First-principles data

rev-vdW-DF2//r2SCAN+rVV10 predicts that NH2 adsorbed on α-cristobalite SiO2(101) with 4.9 F per nm² (coverage 0.61 per nm², intact) (remark: not checked against measurements) has an adsorption energy (negative if bound) of -0.25 eV.